DFT results

formula; case; functional; remark; ¹⁷O quadrupolar coupling constant C_Q [MHz]; electric-field-gradient (EFG) asymmetry η
a-InGaZnO4 model prepared by cooling at 3 K/ps; "O atom (bonded to 3 Ga; 3.00 Å from the defect) at an O vacancy holding one H (charge -1; as H on metal; the missing O was bonded to 3 In; nearest metals In at 1.6 Å, In at 2.1 Å, In at 2.2 Å, Ga at 2.9 Å and Ga at 3.5 Å)"; r²SCAN; "such values missed their lab check; a learned potential made the glass; metals trap two of the electrons, and in HSE06 such forms are almost never as stable as charge +1"; 5.17; 0.57